Computed values

Calculations on the O/Pd(111) system after a total O<sub>2</sub> exposure of 10 L at T = 450 K with kinetic Monte Carlo on the mean of r2SCAN and BEEF-vdW yield an oxygen coverage of 0.04 ML.
Calculations on Si diffusion via the O–Si⁴⁺–O path at the -0.1%-strained SiO<sub>2</sub>/Si(110) interface (model A, hop around site 12, ∠Si–O–Si = 131° and 129°) with r2SCAN (VASP, relaxed, arrangements: 6, force limit: 0.015, mesh: 3) yield a formation energy with respect to the atom in crystalline silicon of 3.81 eV.
With HSE06 (VASP), we obtain for an oxygen adlayer on an Ag(111) slab strained by +5% an energy of adsorption of oxygen at 1/4 ML surface coverage of 0.11 eV, a differential adsorption energy of oxygen on going from 1/4 to 1/2 monolayer of 0.94 eV and a ΔWF at 1/4 ML coverage of 0.98 eV.
With r2SCAN (VASP, relaxed, cutoff ev: 420, datasets: semicore), we obtain for the arsenic dopant replacing silicon at film site 11, next to 5 Ti and 2 Si atoms, in sample 6 of an amorphous Ti<sub>0.50</sub>Si<sub>0.50</sub> contact to silicon an E<sub>seg</sub> relative to the bulk of -0.18 eV, a Φ<sub>Bn</sub> shift of -0.001 eV and a ΔV (doped − undoped) of 1.90 Å³.
Calculations on the P_Ge substitutional defect with 7 Ti, 1 Ge and 1 Si neighbours in the a-Ti<sub>0.50</sub>(Si,Ge)0.50 contact layer on Si<sub>0.5</sub>Ge<sub>0.5</sub> (site 6 of sample 4) with HSE06+SOC yield an E<sub>seg</sub> relative to the bulk of -1.40 eV and a Φ<sub>Bn</sub> shift of 0.07 eV.
With BEEF-vdW (VASP, free layers: 3, k points: 12, layers: 6), we obtain for atomic oxygen on the Zn monolayer supported on Ru(0001) an energy of adsorption of oxygen at 1/4 ML surface coverage of -1.82 eV and a ν<sub>⊥</sub>(O) at 1/4 ML of 407 1/cm.
With DFT (r2SCAN), we obtain for a Σ5(310) iridium grain boundary (2-fold cell) with sulfur segregated to interstitial site 1 and nitrogen to the spacious substitutional site a per-defect segregation energy of -1.49 eV and an excess volume per unit area of 0.874 Å.
With r2SCAN (VASP, on a learned potential's structure, repeats: 2x2x1), we obtain for S hopping along Si²⁺-O-Si⁴⁺ at a Si(001)/SiO2 interface, model A (across 15: Si-O-Si 142°) a hopping barrier of 0.98 eV.
With r2SCAN (our DFT code, on a learned potential's structure, mesh ang: 32), we obtain for the (11-21) ruthenium grain boundary containing an interstitial oxygen impurity in cavity 1 a per-defect segregation energy of -0.77 eV and a GB energy of 0.44 J m⁻².
Calculations on Ga substituting for Ge in plane 1 at the interface of amorphous Ti<sub>0.33</sub>(Si,Ge)0.67 on Si<sub>0.5</sub>Ge<sub>0.5</sub> (site 3, with 1 Ti, 2 Ge and 1 Si neighbors, sample 2) with r2SCAN (our DFT code, unrelaxed, k points: 4) yield an E<sub>seg</sub> relative to the bulk of -0.09 eV and a Φ<sub>Bn</sub> shift of 0.164 eV.
Calculations on B for Ge in the film (site 5, with 3 Ti, 2 Ge and 1 Si as neighbours) at a contact of amorphous Ti0.33(Si,Ge)0.67 on Si0.5Ge0.5, sample 4 with DFT (r2SCAN) yield a ΔV (doped − undoped) of -2.70 Å³, a remaining energy difference once the dopant is removed of 0.00029 eV and a magnitude of the volume change remaining once the dopant is removed of 0.23 Å³.
Calculations on C migration along O–Hf–NH (Hf substituting for Si⁴⁺ and NH for O) at the Si(110)/SiO<sub>2</sub> interface (model A, site 5, Si–O–Si angles 128° and 134°) with PET-MAD (a learned potential) yield an energy after the jump minus energy before of -2.37 eV.
Calculations on germanium diffusion via O–Si⁴⁺–O around site 9 in SiO<sub>2</sub>/Si(110) interface model D (∠Si–O–Si = 127° and 125°) with HSE06 (VASP, on relaxed structures, arrangements: 3, mesh: 1, relaxer: hse06, test path: True) yield a hopping barrier of 1.04 eV.
Calculations on an oxygen adlayer on an Ir(111) slab strained by +4% with the mean of r2SCAN and BEEF-vdW yield an energy of adsorption of oxygen at 1/4 ML surface coverage of -1.99 eV, a differential adsorption energy of oxygen on going from 1/4 to 1/2 monolayer of -1.44 eV, an E<sub>ads</sub>(O) from 1/2 to 1 ML of -0.92 eV, a ΔWF at 1/4 ML coverage of 0.01 eV and an energy to exchange the top two layers with adsorbed oxygen of 0.00 eV/atom.
With the mean of r2SCAN and BEEF-vdW, we obtain for the O/Os(0001) system after a total O<sub>2</sub> exposure of 1000 L at T = 250 K an adsorption energy of the last O atoms added of -1.77 eV and a mean E<sub>ad</sub> of atomic oxygen of -2.13 eV.
With HSE06+SOC, we obtain for Sn_Si at the a-Ti<sub>0.50</sub>(Si,Ge)0.50/Si<sub>0.5</sub>Ge<sub>0.5</sub> contact (sample 13, plane 4, site 1, neighbours: 2 Ge, 2 Si) an E<sub>seg</sub> relative to the bulk of 0 eV and a Φ<sub>Bn</sub> shift of -0.069 eV.
Calculations on the boron dopant replacing silicon at film site 11, next to 7 Ti and 2 Si atoms, in sample 7 of an amorphous Ti<sub>0.50</sub>Si<sub>0.50</sub> contact to silicon with r2SCAN (VASP, relaxed, force limit: 0.012) yield an E<sub>seg</sub> relative to the bulk of -0.41 eV, a Φ<sub>Bn</sub> shift of -0.057 eV and a ΔV (doped − undoped) of -12.4 Å³.
Calculations on a substitutional boron impurity at the amorphous-Ni<sub>0.50</sub>Si<sub>0.50</sub>-on-Si contact (sample 4, atomic plane 1, Si site 3, first shell of 2 Ni and 3 Si) with HSE06+SOC yield an E<sub>seg</sub> relative to the bulk of 0.22 eV and a Φ<sub>Bn</sub> shift of 0.194 eV.
With LDA (CP2K, on a learned potential's structure, grid ry: 600, mesh ang: 28, transmission mesh ang: 130), we obtain for a Σ9(114) grain boundary in Cu with S at interstitial site 1 a specific resistance AR of 0.469 fΩ m².